First-principles data

r²SCAN gives intergranular diffusion of chlorine along the Σ3(112)[1-10] symmetrical tilt boundary of bcc tungsten (remark: this method missed its lab check) an energy difference between substitutional Cl and the most stable state of Cl there of 0.00 eV and a ΔE(Cl_W–V_W) vs. the lowest-energy Cl configuration there of 1.44 eV. RPBE predicts that Cl diffusion along the Σ5 (001) twist grain boundary in fcc Rh (remark: the same calculation in r2SCAN missed its lab check) has an energy difference between substitutional Cl and the most stable state of Cl there of 0.00 eV and a ΔE(Cl_Rh–V_Rh) vs. the lowest-energy Cl configuration there of 0.18 eV.